First-principles data

alpha-Al2O3 in R-3c, N on O's site, charge +2, spin 1/2, about C1 symmetry, nucleus: Al with 6 O at 1.84 to 2.04 Å, 2.88 Å from the atom with the most spin | PBEsol on HSE06 geometries (remark: the isotropic part lacks core polarization) | a_iso(²⁷Al) 15.8 MHz | axial part b of the aluminum-27 hyperfine interaction (A∥ = A_iso + 2b) 2.11 MHz